DFT results

Calculations on a surface Co atom (bonded to 9 Co, and to Co of the adsorbate; level with the adsorbate-free surface's top heavy atom; one of 3 alike) beside the adsorbed product of the step Co(C5H5)(CO)* → Co(C5H5)* + CO* (earlier: CoCp(CO)2 dissociates at its bond to CO) on clean (0001) surface of cobalt (at a coverage of 1.19/nm²) with RPBE ΔSCF on r²SCAN+rVV10 geometries (remark: its lab check passed, but had no case like this; the product may have lower forms; about the mean of a spin-split line) yield a ΔBE(Co 2p3/2) vs. the substrate peak of 0.01 eV.

With RPBE ΔSCF on r²SCAN+rVV10 geometries, we obtain for a surface Co atom (bonded to 7 Si, and to Mo of the adsorbate; 0.8 Å below the adsorbate-free surface's top heavy atom) beside intact adsorbed MoOCl4 on clean CoSi2(111) surface with Si–Co–Si trilayer termination (at a coverage of 0.91/nm²) (remark: its lab check passed, but had no case like this; partly dissociated, with a bond stretched by over 18%; at best metastable, as a reacted form is lower) a ΔBE(Co 2p3/2) vs. the substrate peak of -0.12 eV.